formula & space group & system & functional & remark & result \\
\hline
ordered Hf0.5Zr0.5O2 & Pm & - & r2SCAN & doubtful & hole mass (harmonic mean over directions) 2.922 m_e \\
K3In2Br5 & I4/mmm & - & rSCAN & - & hole mass (harmonic mean over directions) 0.443 m_e \\
Li2InGaSe2Te2 & P1 & - & PBEsol & doubtful & hole mass (harmonic mean over directions) 0.725 m_e \\
C10H9N3 & P-1 & under 0.5 GPa pressure & rVV10 & - & hole mass (harmonic mean over directions) 3.244 m_e \\
PbZnS2 & I-42d & - & PBEsol & - & hole mass (harmonic mean over directions) 1.016 m_e \\
LiFeBr2I2 & C2 & - & HSE06 & doubtful & hole mass (harmonic mean over directions) 2.438 m_e \\
Ga3AlP2SbAs & P1 & - & PBEsol & doubtful: the gap is so narrow that the bands may be inverted & hole mass (harmonic mean over directions) 0.130 m_e \\
NaBa2O6I & Fm-3m & - & HSE06 & doubtful & hole mass (harmonic mean over directions) 1.923 m_e \\
lanthanum yttrium oxide (LaYO3) & R-3 & -1.5% equibiaxial strain in (11-20) & r2SCAN & doubtful & hole mass (harmonic mean over directions) 1.444 m_e \\
Pb2Nb2O7 & C2/m & - & PBEsol & - & hole mass (harmonic mean over directions) 0.650 m_e \\
Rb2SrCdAs2 & P-4m2 & - & r2SCAN & - & hole mass (harmonic mean over directions) 0.971 m_e \\
C6H6In2I2Se4 & P-1 & at 1 GPa & r²SCAN+D4 & doubtful & hole mass (harmonic mean over directions) 3.236 m_e \\
KAsHf2O6 & Amm2 & under 9 GPa pressure & GLLB-SC & doubtful & hole mass (harmonic mean over directions) 2.974 m_e \\
TiSnPt2S8 & C2/m & uniaxial strain ∥ [001]: +0.8% & r2SCAN & doubtful & hole mass (harmonic mean over directions) 0.860 m_e \\
gadolinium niobate (GdNbO4) & C2/c & uniaxial strain ∥ [010]: +2% & PBEsol & - & hole mass (harmonic mean over directions) 1.606 m_e; largest spin moment on one atom 6.873 μB; energy relative to the unstrained cell 2.652 meV/atom; uniaxial stress, positive in tension 3.370 GPa \\
krypton (Kr) & Fm-3m & under 4 GPa pressure & r2SCAN & doubtful & hole mass (harmonic mean over directions) 1.210 m_e \\
Li4Sr4Bi3Sb & I4mm & uniaxial strain ∥ [100]: +1.5% & BLYP+D3(BJ) & - & hole mass (harmonic mean over directions) 0.203 m_e \\
C10H22Cl4Se2Sn & C2/c & under 1 GPa pressure & r²SCAN+rVV10 & doubtful & hole mass (harmonic mean over directions) 5.880 m_e \\
SrBiO3 & P21/c & +3% equibiaxial strain in (010) & PBEsol & doubtful & hole mass (harmonic mean over directions) 1.025 m_e \\
S2As2O9 & P21/c & under 1 GPa pressure & LMBJ & - & hole mass (harmonic mean over directions) 2.754 m_e \\
orthorhombic tridymite (SiO2) & C2221 & +1% uniaxial strain along [100] & WC & doubtful & hole mass (harmonic mean over directions) 2.485 m_e \\
ordered Sn1.5Si1.5N4 & C2 & uniaxial strain ∥ [001]: +1.5% & PBEsol & - & hole mass (harmonic mean over directions) 1.447 m_e; energy relative to the unstrained cell 1.130 meV/atom; uniaxial stress, positive in tension 2.081 GPa \\
AgCNTe & Pnnm & - & LAK & - & hole mass (harmonic mean over directions) 0.493 m_e; median energy of the optical transitions 5.457 eV \\
C16H8Te3 & P212121 & - & r²SCAN+rVV10 & doubtful & hole mass (harmonic mean over directions) 2.455 m_e \\